## rock salt indium(II) telluride (001), film 18.9 angstroms in thickness
r2SCAN+SOC results
surface energy σ: 0.26 J/m2

## Zr5CN4 [R-3m, #166]
PBEsol results
cell parameter a: 3.242 Å
cell length c: 39.59 Å

## Hf8N5 (hafnium nitride) [P-4m2, #115], C-on-N substitution (site 3 of 4), 1 out of 10
r²SCAN results
cell parameter a: 4.495 Å
cell length c: 9.170 Å
mean dopant-site bond length (CN = 6): 2.235 Å
relative variation of the volume per atom: 0.742 %

## rock salt lanthanum monotelluride, I-on-Te substitution, 1 out of 16
PBEsol results
ΔE_sub: 0.78 eV

## anatase (titania), Nb-on-Ti substitution, 1 out of 10
MACE-MPA-0 (machine-learned potential) results
ΔE_sub: 1.51 eV

## orthorhombic nickel monogermanide (100) [Pnma, #62], film 10.8 angstroms in thickness
PBE results
average nearest-neighbor distance ⟨dNN⟩: 2.374 Å
film thickness (nucleus to nucleus): 10.05 Å
shortest interatomic distance d_min: 2.336 Å

## CoNiSi4 (cobalt nickel silicide) [R-3m, #166], neutral Si-on-Co antisite, simulation box of 24 atoms
r²SCAN results
mean outward NN displacement Δr around the defect: 0.110 Å
maximum change in position of a host atom: 0.118 Å

## Au-Ag compound AuAg3 [P63/mmc, #194], (0001) facet, film 4.7 angstroms in thickness
revPBE results
remark: doubtful
electronic density of states near the Fermi level (within about 0.2 eV): 0.270 states/eV per atom

## MgSn5O6 (magnesium tin oxide) [Pmm2, #25], 2D sheet, 1L
PBE+D3(BJ) results
average nearest-neighbor distance ⟨dNN⟩: 2.150 Å
vertical distance between the top and bottom atoms: 2.556 Å
cell parameter a: 3.725 Å
b: 11.82 Å

## Mo2SSe3 [P3m1, #156], Fe-on-Mo substitution (next to 6 Se), 1 out of 8
PBE+D3(BJ) results
cell parameter a: 3.244 Å
cell length c: 12.51 Å
mean dopant-site bond length (CN = 6): 2.445 Å
relative variation of the volume per atom: -0.436 %

## Ga3AlP4 (gallium aluminum phosphide) [Pmm2, #25]
PBEsol results
cell parameter a: 3.852 Å
b: 7.707 Å
cell length c: 5.440 Å

## Ti2TaNbO8 (titanium tantalum niobium oxide) [Immm, #71]
PBE results
density: 6.034 g/cc
average nearest-neighbor distance ⟨dNN⟩: 2.010 Å
cell parameter a: 6.032 Å
b: 6.672 Å
cell length c: 6.804 Å
average distance from Nb to its 6 nearest neighbors: 2.042 Å